Task: estimate the r2SCAN meta-GGA result for substitutional Bi on the Ge site (BiGe) in alpha-quartz GeO2 [P3_121, No. 152].
Answer: nearest-neighbour Bi–O distance, charge state 0 2.11 angstrom, Bi displacement from the ideal lattice site, charge state 0 0.18 angstrom, nearest-neighbour Bi–O distance, charge state -1 2.11 angstrom and Bi displacement from the ideal lattice site, charge state -1 0.69 angstrom

Q: What does r2SCAN meta-GGA give for substitutional Bi on the Ti site (BiTi) in rhombohedral ordered PbZr0.5Ti0.5O3 [R3m, No. 160] (remark: this charge state isn't settled)?
A: The nearest-neighbour Bi–O distance, charge state +1 is 2.04 angstrom, the Bi displacement from the ideal lattice site, charge state +1 is 0.09 angstrom, the nearest-neighbour Bi–O distance, charge state -1 is 2.25 angstrom and the Bi displacement from the ideal lattice site, charge state -1 is 0.02 angstrom.